DFT results

crystal & case & theory & remark & result \\
\hline
hydroxylated monoclinic HfO2(001) with 7.6×10¹⁴ cm⁻² bridging OH groups & reaction O-H* + ZnEt2 → O-ZnEt* + C2H6 (first ligand exchange), cell cross-section 1.06 nm² parallel to the surface & HSE06-D3(BJ)//r²SCAN+rVV10 & r2SCAN+rVV10 missed its lab check on barriers & activation barrier (from the adsorbed state) 0.59 eV; transition-state energy (relative to the separated reactants) -0.61 eV; reverse barrier (from the adsorbed products) 1.90 eV; overall barrier (largest rise from any state to a later one, desorption included) 0.59 eV \\
otherwise H-terminated 1 ML Ge on Si(001)-(2×1) & reaction SnH2* → Sn* + H2(g) (elimination from an adsorbed fragment; the group's H leaves with one of its own H atoms) bridging neighbouring atoms of two dimers in one row (Ge and Ge), cell cross-section 2.36 nm² parallel to the surface & HSE06-D3(BJ)//r²SCAN+rVV10 & not checked against measurements & activation barrier 1.66 eV; reverse barrier (from the adsorbed products) 1.24 eV \\
H-terminated Si(001)-(2×1) under +1.5% biaxial strain & reaction H* + H* → H2(g) (recombinative desorption) at neighbouring atoms of two dimers in one row (Si-H and Si-H), cell cross-section 2.44 nm² parallel to the surface & RPBE//r²SCAN+rVV10 & r2SCAN+rVV10 missed its lab check on barriers & activation barrier 2.13 eV; reverse barrier (from the adsorbed products) 0.03 eV; overall barrier (largest rise from any state to a later one, desorption included) 2.13 eV \\
α-cristobalite SiO2(101) with 4.9 single silanols per nm² & reaction O-Ta(NMe2)4* + H → O-Ta(NMe2)3(NMeCH2)* + H2 (hydrogen abstraction by a radical; following O-H* + Ta(NMe2)5 → O-Ta(NMe2)4* + HNMe2; the grafted Ta is bonded to one O of the surface), 1.63 nm² cell & ωB97M-V//r²SCAN+rVV10 & not checked against measurements & activation barrier (from the adsorbed state) 0.07 eV; transition-state energy (relative to the separated reactants) 0.24 eV; reverse barrier (from the adsorbed products) 0.91 eV; overall barrier (largest rise from any state to a later one, desorption included) 0.24 eV \\
bare Ta(110) & reaction aniline → C6H6N* + H* (by C-H scission), 1.23 nm² cell & rev-vdW-DF2//r²SCAN+rVV10 & r2SCAN+rVV10 missed its lab check on barriers & activation barrier (from the adsorbed state) 0.49 eV; transition-state energy (relative to the separated reactants) -2.66 eV \\
Co(0001) with 1.2×10¹⁴ Cl/cm² on its terrace & etch step *CoCl + *Cl → CoCl2(g) (the Co is an adatom, and takes Cl from the terrace), simulation cell with a 0.84 nm² cross-section parallel to the surface & r²SCAN+rVV10 & not checked against measurements; a higher saddle may lie on the way & activation barrier 0.32 eV; reverse barrier (from the adsorbed products) 0.21 eV \\
Cu2O(100) with a bridging OH density of 5.6 nm⁻², as a model of the native oxide on Cu & reaction Si(nPr)(OMe)3 → Si(nPr)(OMe)2* + OMe* (Si(nPr)(OMe)3 = trimethoxy(propyl)silane), cell footprint 1.43 nm² & HSE06-D3(BJ)//r²SCAN+rVV10 & r2SCAN+rVV10 missed its lab check on barriers; a lower path may exist & activation barrier (from the adsorbed state) 1.30 eV; transition-state energy (relative to the separated reactants) 0.11 eV \\
Cl-terminated Ge(110) & reaction GeH4(g) + Cl* → GeH3* + HCl(g) (exchange with a surface group; the two bonds swap partners) at a surface Ge atom, cell cross-section 1.36 nm² parallel to the surface & rev-vdW-DF2//r²SCAN+rVV10 & not checked against measurements; includes the strain of a crowded layer & activation barrier (from the adsorbed state) 2.25 eV; transition-state energy (relative to the separated reactants) 1.99 eV \\
otherwise H-covered 4H-SiC(0001) with bilayer steps & reaction C3H8(g) → CH(CH3)2* + H* (dissociative adsorption; CH(CH3)2 goes to the Si atom and H to the C atom) at an atom of a step's edge and the lower terrace's nearest (bare C and bare Si), 2.62 nm² cell & HSE06-D3(BJ)//r²SCAN+rVV10 & r2SCAN+rVV10 missed its lab check on barriers & activation barrier (from the adsorbed state) 0.47 eV; transition-state energy (relative to the separated reactants) 0.06 eV; reverse barrier 2.70 eV; overall barrier (largest rise from any state to a later one) 0.47 eV \\
clean W(110) surface & etch step NF3(g) → F (on 1 W) + NF2 (on 1 W) (NF3 breaking its N-F bond), simulation cell with a 1.13 nm² cross-section parallel to the surface & RPBE//r²SCAN+rVV10 & not checked against measurements & activation barrier (from the adsorbed state) 0.02 eV; transition-state energy (relative to the separated reactants) 0.25 eV; reverse barrier 3.49 eV; overall barrier (largest rise from any state to a later one) 0.25 eV \\
β-Si3N4 (0001) surface with NH2 and NH densities of 6.0 and 6.0 nm⁻², respectively & reaction N-H* + N-SiH(NMe2)2* → (N)2SiH(NMe2)* + HNMe2 (later ligand exchange; following N-H* + SiH(NMe2)3 → N-SiH(NMe2)2* + HNMe2; the grafted Si is bonded to one NH of the surface), cell cross-section 1.50 nm² parallel to the surface & ωB97M-V//r²SCAN+rVV10 & r2SCAN+rVV10 missed its lab check on barriers; a lower path may exist; may be largely strain & activation barrier 2.38 eV; reverse barrier (from an intermediate) 1.34 eV; overall barrier (largest rise from any state to a later one, desorption included) 2.38 eV \\
Ti(0001) with 5.1×10¹⁴ Cl/cm² on its terrace & etch step *TiCl3 + *Cl → TiCl4(g) (the Ti is an adatom, and takes Cl from the terrace), simulation cell with a 1.19 nm² cross-section parallel to the surface & RPBE//r²SCAN+rVV10 & not checked against measurements; its electronic state is in doubt; r2SCAN+rVV10's magnetism here may be an artefact & activation barrier 0.37 eV; reverse barrier (from the adsorbed products) 0.18 eV; overall barrier (largest rise from any state to a later one, desorption included) 2.99 eV \\
NiAl(110) with 4.3 F per nm² on its terrace & etch step *AlF2 + *F → AlF3(g) (the Al is an adatom, and takes F from the terrace), 0.92 nm² cell & rev-vdW-DF2//r²SCAN+rVV10 & not checked against measurements; the saddle may be that of another motion & activation barrier -0.02 eV; reverse barrier (from the adsorbed products) 0.71 eV; overall barrier (largest rise from any state to a later one, desorption included) 1.67 eV \\
hydroxylated monoclinic ZrO2(001) with 7.5×10¹⁴ cm⁻² bridging OH groups & reaction O-H* + O-HfCl3* → (O)2HfCl2* + HCl (later ligand exchange; following O-H* + HfCl4 → O-HfCl3* + HCl; the grafted Hf is bonded to two O and one OH of the surface), cell cross-section 1.07 nm² parallel to the surface & HSE06-D3(BJ)//r²SCAN+rVV10 & r2SCAN+rVV10 missed its lab check on barriers; a lower path may exist; the saddle may be that of another motion & activation barrier 1.99 eV; reverse barrier (from the adsorbed products) 0.13 eV; overall barrier (largest rise from any state to a later one, desorption included) 2.34 eV \\
clean Cu(111) surface & reaction C5H9O2* + H2 → tBuCOOH + H* at a full inhibitor layer of pivalic acid (bound by tBuCOOH → C5H9O2* + ½ H2; 3.4 per nm²), cell footprint 1.48 nm² & r²SCAN+rVV10 & this method missed its lab check on layers' densities and losses & activation barrier (from the adsorbed state) 0.72 eV; transition-state energy (relative to the separated reactants) 0.49 eV; reaction energy (from the separated reactants to the adsorbed products) -0.07 eV; reaction energy (from the separated reactants to the separated products) 0.62 eV; desorption energy of the gaseous product 0.68 eV \\
clean Mo(110) surface & reaction MoO2Cl2 → MoO2Cl* + Cl* at a full inhibitor layer of acetylacetone (enol) (bound by Hacac → C5H7O2* + ½ H2; 3.3 per nm²), cell footprint 1.54 nm² & optB88-vdW//r²SCAN+rVV10 & not checked against measurements; an unconfirmed saddle; the adsorbed precursor is ionized, so this holds only at about one per cell & activation barrier (from the adsorbed state) 1.34 eV \\
H-covered In0.5Ga0.5P(001)-2×2 & reaction In(CH3)3(g) + H* → In(CH3)2* + CH4(g) (exchange with a surface group; the molecule's C atom bonds to the surface group's H atom, and the rest of the molecule stays on the surface) at a surface P atom, a single H on every dimer, surface cell of 1.28 nm² & HSE06-D3(BJ)//r²SCAN+rVV10 & not checked against measurements; one random arrangement of the alloy & activation barrier (from the adsorbed state) 0.86 eV; transition-state energy (relative to the separated reactants) -0.36 eV; reverse barrier (from the adsorbed products) 1.34 eV; overall barrier (largest rise from any state to a later one, desorption included) 0.86 eV \\
hydroxylated (0001) surface of α-Al2O3 with a bridging OH density of 15.3 nm⁻² & reaction O-AlEt2* + H2O → O-AlEt(OH)* + C2H6 (co-reactant's ligand exchange; following O-H* + AlEt3 → O-AlEt2* + C2H6; the grafted Al is bonded to one O and one OH of the surface), cell cross-section 1.37 nm² parallel to the surface & r²SCAN+rVV10 & this method missed its lab check on barriers & activation barrier (from the adsorbed state) 0.65 eV; transition-state energy (relative to the separated reactants) -0.05 eV; reverse barrier (from the adsorbed products) 2.06 eV \\
bare Ru(0001) & reaction Me* + H* → CH4 (ligand's removal by adsorbed hydrogen; following CH4 → Me* + H*), 1.01 nm² cell & RPBE//r²SCAN+rVV10 & not checked against measurements & activation barrier 0.87 eV; reverse barrier (from the adsorbed products) 0.81 eV \\
hydrogenated amorphous silicon-carbon alloy (a-SiC:H) with 42 at.% H (model composition Si40C44H60) & reaction Si-C + H2O → Si-OH + H-C of one molecule with one Si-C bond, for the bond that gave the lowest TS in the search & PBE0-D3(BJ) on r²SCAN+rVV10 geometries & barely checked against measurements; the glass is a bond-switching model; probably about 0.2 eV too low, to judge by coupled cluster on molecules & activation barrier (from the molecule's lowest state beside the bond) 0.97 eV \\
AlN(0001) with 0.75 ML NH2 + 0.25 ML NH3 on the surface Al atoms & reaction N-H* + Ru(dmbd)(CO)3 → N-Ru(CO)3(dmbd·H)* (Ru(dmbd)(CO)3 = tricarbonyl(2,3-dimethylbutadiene)ruthenium), cell footprint 1.00 nm² & ωB97M-V//r²SCAN+rVV10 & r2SCAN+rVV10 missed its lab check on barriers; the polar slab has an unscreened field & activation barrier (from the adsorbed state) 2.77 eV; transition-state energy (relative to the separated reactants) 2.06 eV \\
unpassivated InP(110) surface & etch step *In + *PH2 + HCl(g) → *In-Cl + PH3(g) (HCl turning PH2 into PH3; once the site has reacted with 2 HCl), simulation cell with a 1.47 nm² cross-section parallel to the surface & RPBE//r²SCAN+rVV10 & not checked against measurements; a higher saddle may lie on the way; the barrier may be largely the molecule's release from another site; the reference surface relaxed to a lower form & activation barrier (from the adsorbed state) 0.56 eV; transition-state energy (relative to the separated reactants) 0.47 eV; reverse barrier (from the adsorbed products) 0.22 eV \\